| crystal | space group | system | functional | result |
|---|---|---|---|---|
| rhombohedral BeZn4Te5 | R3m | - | DFT (PBEsol) | lowest zone-centre optic mode frequency (negative when imaginary) 31.32 cm⁻¹; mean clamped-ion dielectric constant 8.698; direction-averaged lattice contribution to the thermal conductivity at 300 K 16.27 W m-1 K-1; lattice thermal conductivity perpendicular to the c axis at 300 K 17.45 W m-1 K-1; Tr(κL)/3 at 300 K with zero isotopic mass variance 16.94 W m-1 K-1; long-wavelength index of refraction (isotropic average) 2.949 |
| rhombohedral SrBi2Ga2O7 | R32 | - | MACE-MPA-0 (machine-learned potential) | lowest zone-centre optic mode frequency (negative when imaginary) -93.58 cm⁻¹ |
| trigonal Al4P3Sb | P3m1 | - | DFT (PBEsol) | lowest zone-centre optic mode frequency (negative when imaginary) 49.01 cm⁻¹ |
| trigonal CaPbSeO6 | P312 | - | HISS+SOC | lowest zone-centre optic mode frequency (negative when imaginary) 88.15 cm⁻¹ |
| monoclinic Ba3Mg2As4 | C2/m | at 4.5 GPa | r2SCAN meta-GGA | lowest zone-centre optic mode frequency (negative when imaginary) 64.98 cm⁻¹ |
| hexagonal Sc3Pd2Zn3Si | P-62m | - | PET-OMAD-S (machine-learned potential) | lowest zone-centre optic mode frequency (negative when imaginary) 105.2 cm⁻¹ |
| rhombohedral KHCl2 | R-3m | - | DFT-LDA | lowest zone-centre optic mode frequency (negative when imaginary) 98.80 cm⁻¹; mean clamped-ion dielectric constant 2.276; long-wavelength index of refraction (isotropic average) 1.509; Δn (ne − no) 0.197 |
| monoclinic Ba2CuNiO4 | C2/m | -2% biaxial strain in the (001) plane | r2SCAN meta-GGA | lowest zone-centre optic mode frequency (negative when imaginary) 46.42 cm⁻¹ |